Computed values

Ca1 Sc2 Se4 [Fd-3m] by DFT (r2SCAN) → hole effective mass in the heaviest direction 2.09 m₀, vertical energy spacing from the valence band edge to the next band below 0.00 eV, smallest separation ΔE_min to the next band for near-edge hole states 0.00 eV, absolute VBM offset between spin channels 0.00 eV
Ba1 Te3 [P-421m] by DFT (r2SCAN) → hole effective mass in the heaviest direction 2.18 m₀, vertical energy spacing from the valence band edge to the next band below 0.31 eV, smallest separation ΔE_min to the next band for near-edge hole states 0.00 eV, absolute VBM offset between spin channels 0.00 eV
Cs3 I7 Sn2 [I4/mmm] by r2SCAN+rVV10 (remark: or more) → hole effective mass in the heaviest direction 50 m₀
Ca1 O4 Sc2 [Cmce] by a calculation of effective masses (r2SCAN on HSE06's structure, without spin-orbit coupling) (remark: or more) → hole effective mass in the heaviest direction 50 m₀
CaPb3Te4 [R-3m] by r2SCAN+rVV10 → hole effective mass in the heaviest direction 0.61 m₀, vertical energy spacing from the valence band edge to the next band below 0.81 eV, smallest separation ΔE_min to the next band for near-edge hole states 0.44 eV, absolute VBM offset between spin channels 0.00 eV
Ag2ZnSiO4 [Pc] by DFT (r2SCAN) → hole effective mass in the heaviest direction 12.54 m₀, vertical energy spacing from the valence band edge to the next band below 0.05 eV, smallest separation ΔE_min to the next band for near-edge hole states 0.00 eV, absolute VBM offset between spin channels 0.00 eV
pyrochlore Y2Hf2O7 by DFT (r2SCAN) → hole effective mass in the heaviest direction 1.38 m₀, vertical energy spacing from the valence band edge to the next band below 0.00 eV, smallest separation ΔE_min to the next band for near-edge hole states 0.00 eV, absolute VBM offset between spin channels 0.00 eV
monoclinic Ag3VO4 by r2SCAN+rVV10 → hole effective mass in the heaviest direction 2.82 m₀, vertical energy spacing from the valence band edge to the next band below 0.71 eV, smallest separation ΔE_min to the next band for near-edge hole states 0.40 eV, absolute VBM offset between spin channels 0.00 eV
Al1 C1 O1 Y1 [P63mc] by DFT (r2SCAN) → hole effective mass in the heaviest direction 3.37 m₀, vertical energy spacing from the valence band edge to the next band below 0.00 eV, smallest separation ΔE_min to the next band for near-edge hole states 0.00 eV, absolute VBM offset between spin channels 0.00 eV
Al2 Mg1 Se4 [R-3m] by r2SCAN+rVV10 (remark: or more) → hole effective mass in the heaviest direction 50 m₀